Calculated properties

1. K2SnTe3O12 (space group R-3m): r2SCAN shifted to the HSE06 gap refractive index at 589 nm (across c) 1.82, refractive index at 589 nm (along c) 1.85
2. RaF2 (space group Fm-3m): r2SCAN shifted to the HSE06 gap + SOC refractive index at long wavelengths 1.52, electronic permittivity 2.33, refractive index at 589 nm 1.53, Abbe number 89, onset of direct absorption at 1 per μm 7.98 eV, calculated onset above band gap 0.27 eV
3. Zn3La2Si6 (space group No. 63): r²SCAN interband ε2 (3 eV) 24, interband ε2 (5 eV) 10
4. TmLiK2Cl6 (space group No. 14): r2SCAN+rVV10 nearest neighbours (Li–Cl) 2.54 Å, nearest neighbours (Tm–Cl) 2.58 Å, nearest neighbours (K–Cl) 3.12 Å
5. Bi4Ni3Zr3 (space group No. 220): r2SCAN + SOC valence spin splitting 12 meV, conduction spin splitting 6 meV
6. TiCs2SeS2 (space group No. 63): HSE calculated band gap 2.18 eV
7. GaY4Ge3 (space group No. 25): r²SCAN mean interband ε2 from 800 to 2500 nm 18
8. Ce4Mo4Al7C3 (space group P-1): r²SCAN states at the Fermi level per eV per atom of its element (Ce 5d) 0.46, states at the Fermi level per eV per atom of its element (Ce 4f) 1.51, states at the Fermi level per eV per atom of its element (Mo 4d) 0.84, states at the Fermi level per eV per atom of its element (Al 3p) 0.21, states at the Fermi level per eV per atom of its element (C 2p) 0.11
9. RuBaF6 (space group No. 2): r²SCAN other spins edge below the valence band top 0.72 eV, other spins edge above the conduction band bottom 1.87 eV
10. CuRhZrHf (space group No. 38): r²SCAN resistivity times mean free path along worst axis 17.6 ×10⁻¹⁶ Ω m²
11. C8H10Cu2I3NO2 (space group No. 2): r2SCAN+rVV10 nearest neighbours (H–C) 1.08 Å, nearest neighbours (C–O) 1.21 Å, nearest neighbours (N–C) 1.35 Å, nearest neighbours (C–C) 1.37 Å, nearest neighbours (Cu–Cu) 2.42 Å, nearest neighbours (Cu–I) 2.53 Å
12. RbCu2SnCl8 (space group P-1): r2SCAN+U+rVV10 nearest neighbours (Cu–Cl) 2.22 Å, nearest neighbours (Sn–Cl) 2.39 Å, nearest neighbours (Rb–Cl) 3.26 Å
13. PuNiHgO6 (space group No. 15): r2SCAN+U electron mass (along b) 5.6 m_e, electron mass (at 12° from [10−1]) 12 m_e
14. In3MnNa3S8 (space group No. 166): r²SCAN field gradient Vzz (Na) -0.45 ×10²¹ V/m², field gradient's asymmetry (Na) 0.25, quadrupole coupling size (Na) 1.14 MHz, highest NQR line (Na) 0.577 MHz, field gradient Vzz (Mn) 0.39 ×10²¹ V/m², field gradient's asymmetry (Mn) 0.05
15. La8RuGa2 (space group C2/m): r²SCAN mean Bader charge (La) 0.70 e, mean Bader charge (Ru) -2.12 e, mean Bader charge (Ga) -1.75 e
16. Ca4AuIn3 (space group P4/mmm): r²SCAN mean Bader basin volume (Ca) 15.1 Å³, mean Bader basin volume (Au) 36.1 Å³, mean Bader basin volume (In) 39.8 Å³